DFT results

| compound | system | functional | remark | result |
|---|---|---|---|---|
| EtSH adsorbed on chlorinated α-Al2O3(0001), with 5.1 terminal Cl and 5.1 bridging OH per nm² | coverage 0.73 per nm², intact | HSE06-D3//r²SCAN+rVV10 | not checked against measurements | adsorption energy, negative when adsorption is favourable -0.69 eV |
| RuO<sub>4</sub> adsorbed at the bare TiN(111) surface terminated by Ti atoms | molecular adsorption, coverage 1.08 nm⁻² | rev-vdW-DF2 | the same calculation in r2SCAN+rVV10 missed its lab check; partly dissociated, with a bond stretched by over 18%; at best metastable, as a reacted form is lower in r2SCAN+rVV10 | adsorption energy, negative when adsorption is favourable -11.64 eV |
| W(NtBu)2(NMe2)2 adsorbed on hydroxylated β-Ga2O3(010), with 5.8 terminal OH and 5.8 bridging OH per nm² | molecular adsorption, coverage 0.49 nm⁻² | ωB97M-V//r²SCAN+rVV10 | not checked against measurements; at best metastable, as a reacted form is lower in r2SCAN+rVV10 | adsorption energy, negative when adsorption is favourable -1.59 eV |
| AlH(N(CH3)2)2 adsorbed on Al-terminated D023-ZrAl3(110) | - | rev-vdW-DF2 | this method missed its lab check | surface binding energy of the adsorbate, E<sub>b</sub> (negative if bound) -3.05 eV; formation energy (reference phases: Al(s), CH<sub>4</sub>(g), NH<sub>3</sub>(g), H<sub>2</sub>(g)) 0.60 eV |
| SiH(CH<sub>3</sub>)<sub>3</sub> adsorbed on Ir(111) precovered with 2.5 Me-amd per nm² | 1.61 nm² cell, Me-amd: N,N'-dimethylacetamidinate | rev-vdW-DF2 | this method missed its lab check on clean surfaces | surface binding energy of the adsorbate, E<sub>b</sub> (negative if bound) -0.57 eV |
| SiHCl3 adsorbed on Si-terminated PtSi(011) (axes b < a < c) precovered with 3.8 CH3 per nm² | 1.58 nm² cell | optB88-vdW//rev-vdW-DF2 | the same calculation in rev-vdW-DF2 missed its lab check on clean surfaces | surface binding energy of the adsorbate, E<sub>b</sub> (negative if bound) -0.61 eV; change in adsorption energy relative to the clean surface (positive = weaker binding) -0.12 eV |
| CH<sub>3</sub>CH<sub>2</sub>CH<sub>2</sub>N(CH<sub>3</sub>)CH<sub>3</sub>(ads) on Ni<sub>2</sub>Al<sub>3</sub>(10-11) with Al termination | - | rev-vdW-DF2 | this method missed its lab check | surface binding energy of the adsorbate, E<sub>b</sub> (negative if bound) -1.14 eV; formation energy (gas-phase references: CH<sub>4</sub>, NH<sub>3</sub>, H<sub>2</sub>) 2.70 eV |
| CO on the (110) surface of molybdenum precovered with 10.7 fluorine atoms per nm² | 1.12 nm² surface supercell | r²SCAN+rVV10//rev-vdW-DF2 | the same calculation in rev-vdW-DF2 missed its lab check on clean surfaces; the layer rearranges into a higher form than its reference, and a lower one may exist; the layer has a lower arrangement that the search missed | surface binding energy of the adsorbate, E<sub>b</sub> (negative if bound) -1.69 eV; change in adsorption energy relative to the clean surface (positive = weaker binding) 0.47 eV |
| Ru(tmm)(CO)3 adsorbed on Al-terminated RuAl(100) precovered with 14.9 Al per nm² | 1.61 nm² cell, tmm: trimethylenemethane | optB88-vdW//rev-vdW-DF2 | the same calculation in rev-vdW-DF2 missed its lab check on clean surfaces; the surface itself rearranges; an adsorbed state may be short-lived; the layer is metastable | surface binding energy of the adsorbate, E<sub>b</sub> (negative if bound) -2.54 eV |
| HMDS/bare Ti(0001) | molecular adsorption, coverage 0.84 nm⁻² | rev-vdW-DF2 | the same calculation in r2SCAN+rVV10 missed its lab check; the program warned about an electronic state; at best metastable, as a reacted form is lower in r2SCAN+rVV10 | adsorption energy, negative when adsorption is favourable -0.94 eV |
| MeOH adsorbed on bare tetragonal W2N(001), of the β-Mo2N type | molecular adsorption, coverage 0.68 nm⁻² | r²SCAN+rVV10 | this method missed its lab check; the surface is metastable, as it has a lower form | adsorption energy, negative when adsorption is favourable -1.25 eV |
| InMe3 adsorbed on bare Si(111), with adatoms and rest atoms (2×2) | coverage 0.65 per nm², intact | HSE06-D3//r²SCAN+rVV10 | the same calculation in r2SCAN+rVV10 missed its lab check; at best metastable, as a reacted form is lower in r2SCAN+rVV10 | adsorption energy, negative when adsorption is favourable -1.17 eV |